compound & system & theory & remark & energy of the transition state relative to the gas-phase reactant [eV] \\
\hline
the reaction Si2H6* → 2 SiH3* on Mo(321) precovered with 6.3 Br per nm² & 1.11 nm² cell & RPBE//rev-vdW-DF2 & the barrier may be far too high, as the path may not begin at the reactant's lowest pose; the layer rearranges into a higher form than its reference, and a lower one may exist; only an estimate, as no saddle converged & 0.89 \\